First-principles data

Compound & System & Theory & Remark & Result \\
\hline
amorphous TiO2 with 4.1 OH per nm² & MoO2Cl2 adsorbed, 1.46 nm² cell, gas at 10 Pa & transition-state theory on rev-vdW-DF2//r2SCAN+rVV10 & not checked against measurements; one patch of a glass that a learned potential made & log10 of the equilibrium fractional coverage by the intact molecule, ignoring reactions (250 °C) -5.1 \\
bare W(110) & isopropoxodimethylaluminium adsorbed on a full inhibitor layer of (dimethylamino)trimethylsilane (bound by SiMe3(NMe2) → SiC5H14N* + ½ H2; 2.0 per nm²), less one molecule per cell,, 1.48 nm² cell, gas at 10 Pa & transition-state theory on optB88-vdW//r2SCAN+rVV10 & not checked against measurements; with estimated vibrations & log10 of the equilibrium fractional coverage by the intact molecule, ignoring reactions (250 °C) 0.0 \\
amorphous Al2O3 with 7.2 OH per nm² & WCl5 adsorbed on a full inhibitor layer of bis(dimethylamino)dimethylsilane (bound by SiMe2(NMe2)2 + H* → SiC4H12N* + C2H7N; 1.8 per nm²), less one molecule per cell,, 1.11 nm² cell, gas at 10 Pa & transition-state theory on HSE06-D3(BJ)//r2SCAN+rVV10 & not checked against measurements; one patch of a glass that a learned potential made; the slab has a lower form; with estimated vibrations & log10 of the equilibrium fractional coverage by the intact molecule, ignoring reactions (400 °C) -0.1 \\
hydroxylated monoclinic ZrO$_{2}$($\bar{1}$11) with 4.5 bridging OH nm⁻² & tetrakis(dimethylamido)hafnium adsorbed on a full inhibitor layer of ethanol (bound by EtOH + OH* → C2H5O* + H2O; 4.5 per nm²), 1.33 nm² surface unit cell, gas-phase pressure of 10 Pa & transition-state theory on rev-vdW-DF2//r2SCAN+rVV10 & not checked against measurements; with estimated vibrations & log10 of the equilibrium fractional coverage by the intact molecule, ignoring reactions (250 °C) -10.8 \\
clean (110) surface of molybdenum & MoO2Cl2 adsorbed on a full inhibitor layer of HCOOH (bound by HCOOH → CHO2* + ½ H2; 7.2 per nm²), 1.54 nm² surface unit cell, gas-phase pressure of 10 Pa & transition-state theory on r2SCAN+rVV10 & not checked against measurements; the adsorbed precursor is ionized, so this holds only at about one per cell; with estimated vibrations & log10 of the equilibrium fractional coverage by the intact molecule, ignoring reactions (400 °C) -7.7 \\
clean (111) surface of copper & H2O adsorbed on a full inhibitor layer of ethanethiol (bound by EtSH → C2H5S* + ½ H2; 6.1 per nm²), 1.48 nm² surface unit cell, gas-phase pressure of 10 Pa & transition-state theory on r2SCAN+rVV10 & this method missed its lab check on layers' densities and losses & log10 of the equilibrium fractional coverage by the intact molecule, ignoring reactions (250 °C) -8.1 \\
model native oxide of W: a-WO$_{3}$, 4.1 OH nm⁻² & tricarbonyl(trimethylenemethane)ruthenium adsorbed, 1.46 nm² surface unit cell, gas-phase pressure of 10 Pa & transition-state theory on optB88-vdW//r2SCAN+rVV10 & not checked against measurements; one patch of a glass that a learned potential made & log10 of the equilibrium fractional coverage by the intact molecule, ignoring reactions (250 °C) -5.9 \\
bare TiN(100) & MoO2Cl2 adsorbed on a full inhibitor layer of diethyl sulfide (bound by Et2S → C2H5S* + C2H5*; 2.2 per nm²), less one molecule per cell,, 1.78 nm² cell, gas at 10 Pa & transition-state theory on r2SCAN+rVV10 & not checked against measurements; with estimated vibrations & log10 of the equilibrium fractional coverage by the intact molecule, ignoring reactions (400 °C) 0.0 \\
amorphous SiO2 with 4.1 OH per nm² & bis(diethylamino)silane adsorbed, 1.45 nm² cell, gas at 10 Pa & transition-state theory on ωB97M-V//r2SCAN+rVV10 & not checked against measurements; one patch of a glass that a learned potential made; the reference surface relaxed to a lower form; the slab has a lower form & log10 of the equilibrium fractional coverage by the intact molecule, ignoring reactions (250 °C) -5.0 \\
a-Si$_{3}$N$_{4}$ with an areal density of 4.3 per nm² for NH$_{2}$ and 4.3 per nm² for NH & H2 adsorbed on a full inhibitor layer of hexafluoroacetylacetone (enol) (bound by Hhfac + NH2* → C5HO2F6* + NH3; 1.7 per nm²), 1.16 nm² surface unit cell, gas-phase pressure of 10 Pa & transition-state theory on ωB97M-V//r2SCAN+rVV10 & r2SCAN+rVV10 missed its lab check on layers' densities and losses; one patch of a glass that a learned potential made; the slab has a lower form & log10 of the equilibrium fractional coverage by the intact molecule, ignoring reactions (250 °C) -7.0 \\
non-crystalline HfO$_{2}$ with 6.7 surface OH groups per square nanometer & bis(cyclopentadienyl)dimethylhafnium adsorbed, 1.19 nm² surface unit cell, gas-phase pressure of 10 Pa & transition-state theory on optB88-vdW//r2SCAN+rVV10 & not checked against measurements; one patch of a glass that a learned potential made & log10 of the equilibrium fractional coverage by the intact molecule, ignoring reactions (250 °C) -1.9 \\
amorphous Ta2O5 with 4.7 OH per nm² & tetrakis(dimethylamido)molybdenum adsorbed, 1.27 nm² cell, gas at 10 Pa & transition-state theory on r2SCAN+rVV10 & not checked against measurements; one patch of a glass that a learned potential made; the slab has a lower form & log10 of the equilibrium fractional coverage by the intact molecule, ignoring reactions (250 °C) -4.9 \\